compound, case, method, remark, "activation energy of permeability (peak of the lowest-barrier path across the glass, gas-phase reference) [eV]", "diffusion barrier (highest point on the lowest-barrier path through the glass, relative to the lowest-energy site) [eV]"
a-La2Si2O7, "one Ar atom, at one cell's bottleneck, in a ring of 4 La, 1 Si and 5 O atoms, centred 1.68 Å from the nearest atom of the undisturbed glass, closest contact Ar to O 2.60 Å", r2SCAN on r2SCAN+rVV10 geometries, "not checked against measurements; a learned potential made the glass; bonds of the glass change; one of the path's saddles is unconfirmed, so the barrier may be too low", 2.65, 1.82